First-principles data

## amorphous HfO2 with 6.7 OH per nm², surface O atom (bonded to H, and to Si of the adsorbate; accepting an H bond from O, donating an H bond to O; 0.8 Å below the adsorbate-free surface's top heavy atom) beside reacted SiH2 (turned into H3OSi (with OH from the slab, on O)), coverage 0.84 per nm²
PBEsol ΔSCF on r2SCAN+rVV10 geometries results
remark: its lab check passed, but had no case like this; one small patch, and a learned potential made the glass; other products may be lower
EB(O 1s) (adsorbate-free surface E_vac = 0, calibrated to one experimental line): 536.29 eV
O 1s core-level shift with respect to the substrate line: 1.78 eV

## bare Cu(111) surface, O atom (bonded to C and Sn, and to Cu of the surface; one of 2 alike) of intact adsorbed Sn(OMe)4, surface concentration Γ = 1.14 nm⁻²
r2SCAN ΔSCF on r2SCAN+rVV10 geometries results
remark: its lab check passed, but had no case like this; partly dissociated, with a bond stretched by over 18%
O 1s core-level binding energy relative to EF (calibrated against one experimental peak): 530.44 eV

## α-cristobalite SiO₂(101) surface with 4.9 single silanol groups per nm², O atom (in ClCrO2; bonded to Cr; accepting an H bond from O; one of 2 alike) of the adsorbed product of the step O-H* + CrO2Cl2 → O-CrO2Cl* + HCl, surface concentration Γ = 0.61 nm⁻²
PBEsol ΔSCF on r2SCAN+rVV10 geometries results
remark: its lab check passed, but had no case like this; the product may have lower forms; less sure, as electrons probably drifted into a level that the hole pulls down
EB(O 1s) (adsorbate-free surface E_vac = 0, calibrated to one experimental line): 537.85 eV
O 1s core-level shift with respect to the substrate line: -0.09 eV

## OH-terminated m-ZrO₂(-111) (4.5 bridging OH nm⁻²), surface O atom (bonded to 3 Zr, and to Zr of the adsorbate; 1.0 Å below the adsorbate-free surface's top heavy atom) beside the adsorbed product of the step O-Zr(NMe2)3* → O-Zr(NMe2)(NMeCH2)* + HNMe2 (earlier: Zr(NMe2)4 binds at O-H and loses NMe2 as HNMe2), surface concentration Γ = 0.75 nm⁻²
HSE06 ΔSCF on r2SCAN+rVV10 geometries results
remark: its lab check passed, but had no case like this; the product may have lower forms
EB(O 1s) (adsorbate-free surface E_vac = 0, calibrated to one experimental line): 534.92 eV
O 1s core-level shift with respect to the substrate line: 0.29 eV

## In₂O₃(111) (bixbyite, clean surface), O atom (bonded to O and In of the surface) of adsorbed atomic O, surface concentration Γ = 0.56 nm⁻²
HSE06 ΔSCF on r2SCAN+rVV10 geometries results
remark: a bond of the surface opens
EB(O 1s) (adsorbate-free surface E_vac = 0, calibrated to one experimental line): 535.68 eV
O 1s core-level shift with respect to the substrate line: 0.78 eV

## bare Mo(110) surface, O atom (bonded to C and Ru, and to Mo of the surface; one of 3 alike) of intact adsorbed Ru(acac)3, surface concentration Γ = 0.65 nm⁻²
r2SCAN ΔSCF on r2SCAN+rVV10 geometries results
remark: its lab check passed, but had no case like this; partly dissociated, with a bond stretched by over 18%; at best metastable, as a reacted form is lower
O 1s core-level binding energy relative to EF (calibrated against one experimental peak): 531.53 eV

## hydroxyl-covered wurtzite-type ZnO(0001) bearing 5.6 bridge-bonded OH groups per square nanometer, surface O atom (bonded to H and 2 Zn; donating an H bond to O; 0.1 Å above the adsorbate-free surface's top heavy atom) beside the adsorbed product of the step O-H* + Ga(NMe2)3 → O-Ga(NMe2)2* + HNMe2, surface concentration Γ = 0.92 nm⁻²
HSE06 ΔSCF on r2SCAN+rVV10 geometries results
remark: its lab check passed, but had no case like this; the slab has an unscreened polarization field; the slab's own field lowers the top's lines by roughly 0.2 eV against the substrate's; the product may have lower forms; less sure, as electrons probably drifted into a level that the hole pulls down
EB(O 1s) (adsorbate-free surface E_vac = 0, calibrated to one experimental line): 533.42 eV
O 1s core-level shift with respect to the substrate line: 0.31 eV

## bare θ-TaN(0001), ending in Ta, O atom (bonded to 3 Ta of the surface) of reacted HCOOH (split into CH2O (on Ta) and O (on Ta)), surface concentration Γ = 1.12 nm⁻²
RPBE ΔSCF on r2SCAN+rVV10 geometries results
remark: its lab check passed, but had no case like this; the surface is metastable, as it has a lower form; other products may be lower
O 1s core-level binding energy relative to EF (calibrated against one experimental peak): 530.50 eV

## bare anatase TiO2(101), surface O atom (bonded to 2 Ti, and to Ti of the adsorbate; level with the adsorbate-free surface's top heavy atom; one of 2 alike) beside intact adsorbed TiCl4, coverage 0.86 per nm²
HSE06 ΔSCF on r2SCAN+rVV10 geometries results
remark: its lab check passed, but had no case like this
EB(O 1s) (adsorbate-free surface E_vac = 0, calibrated to one experimental line): 535.83 eV
O 1s core-level shift with respect to the substrate line: 0.19 eV

## hydrogen-free diamond(100) (2×1) symmetric-dimer surface, O atom (bonded to Mo) of intact adsorbed MoO2Cl2, surface concentration Γ = 0.99 nm⁻²
r2SCAN ΔSCF on r2SCAN+rVV10 geometries results
remark: its lab check passed, but had no case like this; partly dissociated, with a bond stretched by over 18%; less sure, as electrons probably drifted into a level that the hole pulls down
EB(O 1s) (adsorbate-free surface E_vac = 0, calibrated to one experimental line): 536.47 eV

## bare a-Al₂O₃ surface, surface O atom (bonded to 2 Al, and to Ga of the adsorbate; 0.2 Å below the adsorbate-free surface's top heavy atom) beside reacted GaMe3 (split into C2H6Ga (on O) and CH3 (on Al)), surface concentration Γ = 0.90 nm⁻²
PBEsol ΔSCF on r2SCAN+rVV10 geometries results
remark: its lab check passed, but had no case like this; one small patch, and a learned potential made the glass; other products may be lower
EB(O 1s) (adsorbate-free surface E_vac = 0, calibrated to one experimental line): 536.30 eV
O 1s core-level shift with respect to the substrate line: -0.59 eV

## bare Ir(111) surface, O atom (bonded to C and Ir, and to Ir of the surface; one of 3 alike) of intact adsorbed Ir(acac)3, surface concentration Γ = 0.63 nm⁻²
RPBE ΔSCF on r2SCAN+rVV10 geometries results
remark: its lab check passed, but had no case like this
O 1s core-level binding energy relative to EF (calibrated against one experimental peak): 531.32 eV

## Si(100)-(2×1) with every dimer capped by one NH₂ and one H, the NH₂ groups aligned on one side of the row, O atom (in O2Ru; bonded to Ru, and to 2 Si of the surface) of reacted RuO4 (split into ORu (on Si) and 3 × O (on Si)), surface concentration Γ = 0.85 nm⁻²
PBEsol ΔSCF on r2SCAN+rVV10 geometries results
remark: its lab check passed, but had no case like this; other products may be lower
EB(O 1s) (adsorbate-free surface E_vac = 0, calibrated to one experimental line): 535.75 eV

## partially F-terminated AlN(0001) (three F to every four top Al atoms), O atom (bonded to H and C, and to Al of the surface; donating an H bond to F) of intact adsorbed MeOH, surface concentration Γ = 1.00 nm⁻²
PBEsol ΔSCF on r2SCAN+rVV10 geometries results
remark: its lab check passed, but had no case like this; the slab has an unscreened polarization field; the slab's own field lowers the top's lines by roughly 0.55 eV against the substrate's; a bond of the surface opens
EB(O 1s) (adsorbate-free surface E_vac = 0, calibrated to one experimental line): 540.09 eV

## TiN(001)/m-HfO₂(010)/TiN(001) stack, O atom (bonded to 3 Hf at 2.08 to 2.16 Å and 1 Ti at 2.23 Å; 2.9 Å from the defect's centre; 2.2 Å into the monoclinic HfO2(010) from the electrode's outer plane) at an O vacancy (2.2 Å into the monoclinic HfO2(010) from the electrode's outer plane) in a stack
PBEsol ΔSCF on r2SCAN geometries results
remark: atoms' shifts narrowly missed their lab check; one small model of the interface; the stack has a lower, rebuilt form; the oxide's binding energies are probably too high
Fermi-level-referenced O 1s binding energy (calibrated with one measured line): 531.61 eV

## amorphous InGaZnO₄ bearing 6.9 OH groups per square nanometer, O atom (in BClHO; bonded to H and B; donating an H bond to O) of the adsorbed product of the step O-BCl2* + H2O → O-BCl(OH)* + HCl (earlier: BCl3 binds at O-H and loses Cl as HCl), surface concentration Γ = 0.86 nm⁻²
r2SCAN ΔSCF on r2SCAN+rVV10 geometries results
remark: its lab check passed, but had no case like this; one small patch, and a learned potential made the glass; the surface is metastable, as it has a lower form; the product may have lower forms
EB(O 1s) (adsorbate-free surface E_vac = 0, calibrated to one experimental line): 536.83 eV
O 1s core-level shift with respect to the substrate line: 2.28 eV
O 1s XPS shift due to initial-state effects, measured from the substrate's own peak: 0.47 eV
O 1s final-state shift vs. the substrate line: 1.81 eV